At the r2SCAN level, Ba₂Sr₃Pd₂ (space group C2/m, monoclinic) shows a Re εr at 633 nm wavelength of -5.5 and an imaginary permittivity ε″ at 633 nm of 10.
At the r2SCAN level, Sr₃Ag₂In₇ (space group R3̄m, rhombohedral) shows a Re εr at 633 nm wavelength of -12 and an imaginary permittivity ε″ at 633 nm of 16.
According to r2SCAN, Y6SbP2Se3 (space group C2/m) has a Re εr at 633 nm wavelength of 3.5 and an imaginary permittivity ε″ at 633 nm of 2.9.
According to r2SCAN+rVV10, La₆BiAs₃P₂ (space group C2/m, monoclinic) has a Re εr at 633 nm wavelength of 7.9 and an imaginary permittivity ε″ at 633 nm of 8.2.